Computed values

glassy Fe–Nb–Ta (90 at.% Fe, 5 at.% Nb and 5 at.% Ta) by r2SCAN (remark: a learned potential made the glass; some cells are partly ordered) → harmonic phonon specific heat at 500 K 0.379 J/g·K, harmonic phonon specific heat at 600 K 0.382 J/g·K
Ge–Sb–S glass (49 at.% Ge, 15 at.% Sb and 36 at.% S) by r²SCAN+rVV10 (remark: a learned potential made the glass) → mass density 4.381 g/cc, tensile modulus 42.793 GPa, mean coordination number 3.127, mean bond length 2.465 Å, formation energy relative to the pure elements -0.060 eV per atom
amorphous Sb44Te56 by r²SCAN+rVV10 (remark: a learned potential made the glass; this method failed its lab check; its conductivities tend to be low) → Allen–Feldman thermal conductivity κAF at T = 100 K 0.153 W/mK, Allen–Feldman thermal conductivity κAF at T = 150 K 0.160 W/mK, Allen–Feldman thermal conductivity κAF at T = 200 K 0.163 W/mK, Allen–Feldman thermal conductivity κAF at T = 250 K 0.164 W/mK, Allen–Feldman thermal conductivity κAF at T = 400 K 0.165 W/mK, Allen–Feldman thermal conductivity κAF at T = 500 K 0.166 W/mK
Al0.56Si0.32Y0.07Sc0.05Ox glass by a learned potential → mass density 2.884 g/cc, atomic density 78.148 atoms/nm³, coordination number averaged over all cations 4.459